Calculated properties

compound, symmetry, system, functional, remark, result
Ti2CN, Pmm2, "neutral N vacancy, 32-atom cell", PBE, -, mean outward NN displacement Δr around the defect 0.092 angstrom; maximum atomic displacement in the host lattice 0.125 angstrom
2H-WSSe, -, "isolated sheet, 3 layers", rev-vdW-DF2, -, electron effective mass m* 0.61 m_e
V2Nb2CN3(100) surface, Imm2, 5.7 Å film, r²SCAN, -, average DOS within approximately ±0.2 eV of the Fermi level 0.644 states/eV per atom
Ag5CuSn2, Pm, "Au substituting for Ag (site 1 of 5), 1 in 20", r²SCAN, doubtful: it includes the strain energy of another functional's geometry, substitutional energy -0.17 eV